HSE06 gives Si-site Hg (Hg_Si) in 4H-SiC (4H polytype, charge +1, spin 3/2, on the hexagonal site of Si, about C3v symmetry, nucleus: Si with 4 C at 1.88 to 1.89 Å, 3.36 Å from the atom with the most spin, mean of 3 alike) a spin density integrated over the atom's Voronoi cell of -0.001 electrons, an integrated p spin density inside the atomic PAW sphere of -0.001 electrons and a d-orbital spin population in the atom's PAW sphere of 0.001 electrons.
HSE06 gives a Ba–Ba defect pair (Ba_Hf–Ba_Hf) in m-HfO₂ (charge -1, spin 1/2, about C1 symmetry, nucleus: Hf with 7 O at 2.07 to 2.32 Å, 3.79 Å from the atom with the most spin) (remark: this charge is never the stable one) a spin density integrated over the atom's Voronoi cell of 0.010 electrons, an integrated p spin density inside the atomic PAW sphere of 0.002 electrons and a d-orbital spin population in the atom's PAW sphere of 0.008 electrons.
HSE06 predicts that Ti on Zr's site next to a vacancy of O in monoclinic ZrO2 in P21/c (charge +1, spin 1/2, on the O site with 3 Zr at a mean 2.09 Å, about C1 symmetry, nucleus: Zr with 7 O at 2.07 to 2.31 Å, 3.34 Å from the atom with the most spin) has a spin density integrated over the atom's Voronoi cell of 0.003 electrons, a spin-up minus spin-down s occupation in the atom's PAW sphere of 0.001 electrons and a d-orbital spin population in the atom's PAW sphere of 0.002 electrons.
PBEsol on HSE06 geometries gives Sn-site Cr (Cr_Sn) in rutile SnO₂ in No. 136 (charge -1, spin 3/2, about D2h symmetry, nucleus: Sn with 6 O at 2.04 to 2.09 Å, 3.68 Å from the atom with the most spin, mean of 4 alike) (remark: not a gapped ground state in this method) a spin density integrated over the atom's Voronoi cell of 0.006 electrons.
DD-PBE0 on HSE06 geometries predicts that Au on Si's site next to interstitial Cr in diamond cubic Si in Fd-3m (charge +1, spin 1, about C3v symmetry, nucleus: Si with 4 Si at 2.34 to 2.35 Å, 4.82 Å from the atom with the most spin, mean of 3 alike) (remark: may be spin-contaminated) has a spin density integrated over the atom's Voronoi cell of -0.004 electrons.
r2SCAN on HSE06 geometries gives Be on Ga's site next to O on As's site in zinc-blende GaAs in F-43m (charge -1, spin 1/2, about Cs symmetry, nucleus: Ga with 3 As at 2.46 Å, with the most spin) (remark: this charge is never the stable one) a spin density integrated over the atom's Voronoi cell of 0.396 electrons.
PBEsol on HSE06 geometries predicts that Hf-site Ag (Ag_Hf) in HfZrO₄ in No. 7 (polar orthorhombic phase, Hf and Zr in alternate (001) planes, charge -2, spin 1/2, about C1 symmetry, nucleus: Hf with 7 O at 2.05 to 2.26 Å, 3.7 Å from the atom with the most spin) has a spin density integrated over the atom's Voronoi cell of 0.003 electrons.
r2SCAN on HSE06 geometries gives a F–vacancy defect pair (F_O–V_O) in cubic Y₂O₃ in No. 206 (charge 0, spin 1/2, about C1 symmetry, nucleus: O with 4 Y at 2.21 to 2.29 Å, 4.4 Å from the atom with the most spin) a spin density integrated over the atom's Voronoi cell of 0.051 electrons.
r2SCAN on HSE06 geometries gives a N–vacancy defect pair (N_P–V_In) in InP (charge -2, spin 1/2, about Cs symmetry, nucleus: In with 4 P at 2.53 to 2.60 Å, 6.37 Å from the atom with the most spin, mean of 2 alike) a spin density integrated over the atom's Voronoi cell of 0.008 electrons.
DD-PBE0 on HSE06 geometries gives Ga-site Mn (Mn_Ga) in monoclinic Ga₂O₃ (charge -1, spin 5/2, on the Ga site with 6 O at a mean 2.00 Å, about Cs symmetry, nucleus: Mn with 6 O at 2.06 to 2.25 Å, part of the defect and with the most spin) a spin density integrated over the atom's Voronoi cell of 4.630 electrons.
r2SCAN on HSE06 geometries gives a Si–vacancy defect pair (Si_Ga–V_Ga) in GaP (charge -1, spin 1/2, about C1 symmetry, nucleus: P with 3 Ga at 2.31 to 2.33 Å, 3.63 Å from the atom with the most spin) a spin density integrated over the atom's Voronoi cell of 0.019 electrons.
r2SCAN on HSE06 geometries gives In-site vanadium in bixbyite In₂O₃ (charge +1, spin 1/2, on the In site with 6 O at a mean 2.19 Å, about C2 symmetry, nucleus: In with 6 O at 2.13 to 2.26 Å, 3.35 Å from the atom with the most spin, mean of 2 alike) a spin density integrated over the atom's Voronoi cell of 0.006 electrons.